Calculated properties

compound; case; theory; remark; result
HCl on F-functionalized α-cristobalite SiO2(101) (4.9 F per nm²); coverage 0.61 per nm², intact; RPA@PBEsol//r²SCAN+rVV10; not checked against measurements; adsorption energy (negative if bound) -0.15 eV
reaction Ir(cyclo[CCH2CH2CHCHCH2CH2CH])(MeCp)* → Ir(MeCp)* + cyclo[CCH2CH2CHCHCH2CH2CH]* on Ir(211); -; harmonic transition-state theory on r²SCAN+rVV10//rev-vdW-DF2; the same calculation in rev-vdW-DF2 missed its lab check on barriers; "log10 of the forward rate constant in s⁻¹ (200 °C) 12.3; log10 of the forward rate constant in s⁻¹ (300 °C) 12.3; log10 of the forward rate constant in s⁻¹ (400 °C) 12.4; log10 of the backward rate constant in s⁻¹ (300 °C, per site at unit coverages) 7.1"
A-type La2O3; H interstitial, charge 0, spin 1/2, about D3d symmetry, nucleus: H with 6 O at 2.47 Å and 6 La at 2.74 to 2.75 Å, part of the defect and with the most spin; r²SCAN on HSE06 geometries; this charge is never the stable one; "isotropic ¹H hyperfine coupling a 1136 MHz; axial ¹H hyperfine coupling b (A∥ = a + 2b) 2.43 MHz; net spin on the atom (in its Voronoi cell) 0.618 electrons"
In-Zn-O in the amorphous phase (In:Zn at. ratio 1:1); "O atom (neighbours Zn at 1.93 Å (which has 4 O), Zn at 1.97 Å (3 O), In at 2.18 Å (5 O), In at 2.34 Å (5 O); 2.77 Å from the defect) at an O vacancy (charge 0; the missing O was bonded to 2 In and 1 Zn; nearest metals Zn at 1.7 Å, In at 1.7 Å, In at 2.1 Å, In at 3.2 Å and In at 3.4 Å), 1 eV broadening, energy scale calibrated to ZnO's measured peak"; r²SCAN with half a core hole; "such values missed their lab check; a learned potential made the glass"; "onset of the O K-edge absorption (where the cross-section reaches 0.25 Mb) 531.24 eV; centroid of the O K-edge absorption (over 528 to 548 eV) 538.52 eV; peak energy of the O K-edge absorption (1st of 3 peaks) 533.4 eV; peak energy of the O K-edge absorption (2nd of 3 peaks) 537.8 eV; peak energy of the O K-edge absorption (3rd of 3 peaks) 543.2 eV"
amorphous mixed oxide of indium, gallium and zinc in the atomic proportions 3:2:1; "O atom (bonded to 3 In and 1 Ga; 3.33 Å from the defect) at an O vacancy holding one H (charge +1; as H on metal; the missing O was bonded to 3 In and 1 Ga; nearest metals In at 1.9 Å, In at 2.2 Å, In at 2.6 Å, Ga at 2.7 Å and In at 3.8 Å)"; HSE06 on r²SCAN geometries; "such values missed their lab check; a learned potential made the glass"; quadrupole coupling C_Q of ¹⁷O 2.00 MHz
single copper adatom on one pseudomorphic layer of Cu on Mo(110); -; transition-state theory on RPBE with r²SCAN+rVV10's prefactor; "not checked against measurements; it's partly embedded in the top layer; the added element's arrangement is assumed; the prefactor is assumed, and may be tenfold off"; "rate per path of exchange with a surface atom (25 °C) 8.6e+07 s⁻¹; rate per path of exchange with a surface atom (100 °C) 7.7e+08 s⁻¹; rate per path of exchange with a surface atom (250 °C) 9.3e+09 s⁻¹; rate per path of exchange with a surface atom (400 °C) 3.7e+10 s⁻¹"
adsorbed AlH(CH3)I on the Al-terminated γ-TiAl(110) surface; -; detailed balance with unit sticking on RPBE//rev-vdW-DF2; "the same calculation in rev-vdW-DF2 missed its lab check on binding energies; some starts fell apart, so it may be short-lived"; "log10 of the desorption rate constant in s⁻¹ (200 °C) 5.3; log10 of the desorption rate constant in s⁻¹ (300 °C) 7.4; log10 of the desorption rate constant in s⁻¹ (400 °C) 8.9"
In-Zn-O in the amorphous phase (In:Zn at. ratio 1:3); "Zn atom (neighbours O at 1.93, 1.95 and 2.00 Å; H at 1.69 Å; nearest metal Zn at 2.85 Å; 1.69 Å from the defect) at an O vacancy holding one H (charge +1; as H on metal; the missing O was bonded to 2 In and 2 Zn; nearest metals Zn at 1.8 Å, In at 2.2 Å, In at 2.4 Å, Zn at 2.6 Å and Zn at 3.0 Å)"; r²SCAN ΔSCF; "not checked against measurements; a learned potential made the glass; without the cell's charged background, about 0.2 eV higher per unit of positive charge"; core-level Zn 2p binding-energy shift (relative to its element's mean in the defect-free film) 0.29 eV
amorphous Al2O3 film surface with an areal OH density of 7.2/nm²; "reaction O-H* + Mo(NtBu)2(NMe2)2 → O-Mo(NtBu)2(NMe2)* + HNMe2 (Mo(NtBu)2(NMe2)2 = bis(tert-butylimido)bis(dimethylamido)molybdenum) at a full inhibitor layer of acetylacetone (enol) (bound by Hacac + OH* → C5H7O2* + H2O; 3.6 per nm²), 1.11 nm² cell, gas at 10 Pa"; transition-state theory on rev-vdW-DF2//r²SCAN+rVV10; "not checked against measurements; a surface atom is drawn up, over an unknown barrier; an unconfirmed saddle; one patch of a glass that a learned potential made; the slab has a lower form; with estimated vibrations"; "log10 of the reverse rate constant in s⁻¹ (250 °C) 10.2; log10 of the reaction probability per collision (250 °C) -18.6"
Co atom dissolved interstitially in amorphous SiO2; Fermi level at mid-gap; DD-PBE0 on r²SCAN geometries; "not checked against measurements; a learned potential made the glass"; most stable charge state 1 e
anatase TiO2 co-doped with 1 In and 1 Sb on Ti sites per 8 formula units; lowest arrangement found, stress-free, space group P1, the ideal anatase cell's axes a ≤ b; PBEsol; "not checked against measurements; the cell is polar, so this may be a frozen ferroelectric's response; includes local shifts around the defects"; ionic polarization from formal charges 3.9 μC/cm²
cyclo[CH(CH(CH3)2)CH2CH2CH(CH3)CH2CH2] adsorbed on Ru(10-11); -; r²SCAN+rVV10//rev-vdW-DF2; the same calculation in rev-vdW-DF2 missed its lab check on binding energies; "harmonic free energy of adsorption at 10 Pa (200 °C) -0.34 eV; harmonic free energy of adsorption at 10 Pa (300 °C) -0.07 eV; harmonic free energy of adsorption at 10 Pa (400 °C) 0.19 eV"